DFT results

r²SCAN+rVV10 predicts that the reaction Hf-O + H2O → Hf-OH + H-O of one molecule with one Hf-O bond in HfO₂ (amorphous) (at one 1.92 Å bond picked for a low transition state and for a low product, with the attacked Hf bonded to 7 O, and the leaving O to 2 Hf at an angle of 113° to the bond, before the molecule comes) (remark: a learned potential made the glass) has a q_Bader(attacked Hf) of 2.59 e and a Bader charge q(O) of the leaving atom of -1.23 e.
RPBE on r²SCAN geometries predicts that amorphous Ni₅₀Zr₅₀ with one added Mo atom (relaxed from the largest voids, site-averaged) (remark: the same calculation in r2SCAN missed its lab check; a learned potential made the glass; single hops understate the barrier to diffusion) has a lowest single-hop migration barrier of 0.83 eV.